| Crystal | Space group | Method | Remark | ΔH_mix relative to V2OF4 (C2/c) and V2OH4 (C2/c) [meV/atom] |
|---|---|---|---|---|
| V4O2HF7 | P1 | PBEsol | doubtful: the cell and its end members may not have kept one structure | 41.17 |